DFT results

With r2SCAN, we obtain for NiCo₃AgNb (R3m) (biaxial ε∥ = -0.75%, (0001) plane) a volume of 13 Å³/atom.
Calculations on Li₂Sr₂SiGe (P4mm) with HSE06 yield a volume of 25 Å³/atom.
With r2SCAN, we obtain for Rb2N3I (P4/mbm) a volume of 27 Å³/atom.
With HSE06, we obtain for Hf2ZnN (R-3m) a density of states within about 0.2 eV of the Fermi level of 0.295 states/eV per atom, a mean Fermi velocity of 5.616 10⁵ m/s, a shear modulus (Hill average) of 96.28 GPa, a Young's modulus (Hill average) of 237.4 GPa, an elastic constant C11 of 313.6 GPa and an elastic constant C12 of 66.64 GPa.
With r2SCAN, we obtain for RuPt2Al4 (R-3m) a lattice constant a of 4.213 Å, a lattice constant c of 20.60 Å, a density of 9.426 g/cm³, a mean distance to the nearest neighbour of 2.541 Å, a shortest distance from Ru to its first shell of neighbours of 2.600 Å and a longest distance from Ru to its first shell of neighbours of 2.975 Å.
With r2SCAN, we obtain for AuPt₂Mg₃ (P4/mmm) a volume of 16 Å³/atom.
Calculations on PtMgSi (P4/nmm) with r2SCAN yield a volume of 17 Å³/atom.
Calculations on LaAg₅Ba₂Se₅S (Cm) (biaxial ε∥ = -0.5%, (010) plane) with r2SCAN yield a lattice constant a of 14.34 Å, a lattice constant b of 4.415 Å, a lattice constant c of 11.53 Å, a density of 6.292 g/cm³, a mean distance to the nearest neighbour of 2.733 Å and a shortest distance from Ba to its first shell of neighbours of 3.294 Å.